## KTlTiF6 (P3m1)
r2SCAN results
ΔEf: -3.3 eV/atom

## Ti2FeCo2Ga (Cmcm)
PBE results
ΔEf: -0.4 eV/atom

## HfScGaAl (Imma)
MACE-MPA-0 (machine-learned potential) results
ΔEf: -0.4 eV/atom

## Ga4Al3InSb8 (R3m)
r2SCAN results
remark: doubtful: it includes the strain energy of another functional's geometry
ΔEf: -0.2 eV/atom

## In2Ga2AlSb5 (C2221)
PBEsol results
ΔEf: -0.1 eV/atom

## α-SnO
PBE+D3(BJ) results
ΔEf: -1.3 eV/atom
measured: formation enthalpy = -285.8 kJ/mol (298 K)

## Ba2CaB2O6 (C2/m)
PBEsol results
ΔEf: -2.9 eV/atom

## Pd2Se3S (P21)
r2SCAN results
remark: doubtful: it includes the strain energy of another functional's geometry
ΔEf: -0.3 eV/atom